At the DD-PBE0 on HSE06 geometries level, a vacancy on the phosphorus sublattice complexed with a substitutional nitrogen impurity at the phosphorus site (V_P–N_P) in 3C-gallium monophosphide (charge 0, spin 1/2, about C1 symmetry, nucleus: Ga with 4 P at 2.36 to 2.37 Å, 3.93 Å from the atom with the most spin) (remark: this charge is never the stable one) shows a Voronoi spin population of the atom of 0.019 electrons. At the DD-PBE0 on HSE06 geometries level, C on O's site next to Sc on Hf's site in monoclinic HfO2 [P21/c] (charge +1, spin 1, on the O site with 3 Hf at a mean 2.08 Å, about C1 symmetry, nucleus: Hf with 6 O at 2.04 to 2.27 Å and 1 C at 2.46 Å, 2.46 Å from the atom with the most spin) (remark: the ground state is unsure) shows a Voronoi spin population of the atom of 0.092 electrons. At the DD-PBE0 on HSE06 geometries level, a substitutional chromium impurity at the silicon site (Cr_Si) in zinc-blende Si0.5Ge0.5 [F-43m] (an ordered alloy, charge 0, spin 1, about Td symmetry, nucleus: Ge with 3 Si at 2.39 Å and 1 Cr at 2.48 Å, 2.48 Å from the atom with the most spin, mean of 4 alike) (remark: may be spin-contaminated) shows a Voronoi spin population of the atom of -0.137 electrons. According to r2SCAN on HSE06 geometries, a vacancy on the nitrogen sublattice complexed with a substitutional lithium impurity at the aluminum site (V_N–Li_Al) in 2H-aluminium nitride (charge -2, spin 1/2, about Cs symmetry, nucleus: Al with 3 N at 1.92 to 1.96 Å, 2.99 Å from the atom with the most spin, mean of 2 alike) has a Voronoi spin population of the atom of 0.150 electrons.